Calculated properties

DFT-PBEsol run on zincblende gallium arsenide, Re replacing Ga, charge-neutral (remark: from a small supercell, whose images affect the defect strongly) finished: nearest-neighbor Re–As distance (4 As atoms) = 2.38 Å, Re–As bond-stretching force constant (4 nearest As neighbours) = 11.5 eV/Å²